| compound | space group | functional | plasma frequency [eV] | rms Fermi velocity [×10⁵ m/s] | resistivity times mean free path [×10⁻¹⁶ Ω m²] | lowest plasma frequency [eV] | highest plasma frequency [eV] | resistivity times mean free path along best axis [×10⁻¹⁶ Ω m²] |
|---|---|---|---|---|---|---|---|---|
| CoRh4Zn2Sn | P4/mmm | DFT (r2SCAN) | 3.98 | 5.63 | 21.1 | 3.79 | 4.08 | 19.1 |
| orthorhombic La-Pd-Zn compound La11Pd4Zn9 | Cmmm | DFT (r2SCAN) | 2.44 | 2.75 | 24.8 | 1.70 | 3.26 | 14.5 |